DFT results

Crystal & Symmetry & Method & RPA formation energy [eV per atom] & Atomisation energy per atom within the random phase approximation (RPA) [eV per atom] \\
\hline
Ba5TeS4 & I4/m & the RPA on formation and cohesion (on r2SCAN's orbitals) & -2.33 & 4.54 \\